Computed values

Calculations on gaseous MoCpCl2⁻ (triplet, anion of: dichloro(cyclopentadienyl)molybdenum) with ωB97X-D3(BJ) yield an integrated spin density on each Cl atom (Hirshfeld partitioning) of 0.10.